single Rh adatom on Cl-terminated Si(111) (one Cl per surface Si atom) | r²SCAN+rVV10 (remark: the adatom is metastable, as it's lower once it enters or rearranges the surface; it lies within the top layers, so is no ordinary adatom; may depend on the cell and k-mesh) | distance to the nearest Si atom (at its lowest site): 2.33 Å | height above the clean surface's outermost atom (at its lowest site): -2.75 Å | magnitude of its Hirshfeld spin moment (at its lowest site): 0.12 μB